free-standing (-101) slab of monoclinic (P21/c) Hf0.5Zr0.5O2 with 8 cation layers, alternating Hf/Zr layers, coverage of 3 HF per 35 Å² surface cell on each side | PBEsol on r2SCAN+rVV10 geometries (remark: not checked against measurements) | specific surface energy (mean of both faces, relative to the crystal and free HF at 0 K): -0.95 J m-2 | excess energy over the bulk monoclinic (P21/c) polymorph and free HF molecules at 0 K: -260.0 meV per cation | E_ads per HF on the clean slab (negative if exothermic): -1.716 eV
substrate-free ZrO2 film 5 cation layers thick, cut parallel to the (011) plane of the antipolar Pbca crystal, hkl relative to a 10.1 Å × 5.3 Å × 5.1 Å cell, unpassivated | r2SCAN+rVV10 (remark: not checked against measurements) | specific surface energy (mean of both faces): 1.94 J m-2 | energy measured from that of the bulk P21/c monoclinic structure: 911.0 meV per cation | bulk energy of the parent phase with respect to monoclinic P21/c bulk: 21.0 meV per cation | unsigned vacuum potential jump ΔV_vac between opposite faces: 0.01 eV
t-HfO2 (112) slab in vacuum (P42/nmc, 8 cation layers), indexed in a 3.6 × 3.6 × 5.2 Å basis, double-sided H2O adsorption, 4 per side per 36 Å² cell | LDA on r2SCAN+rVV10 geometries (remark: the same calculation in r2SCAN+rVV10 missed its lab check; it may have no barrier to the lower form; only metastable) | specific surface energy (mean of both faces, relative to the crystal and free H2O at 0 K): -1.01 J m-2 | E_ads per H2O on the clean slab (negative if exothermic): -1.659 eV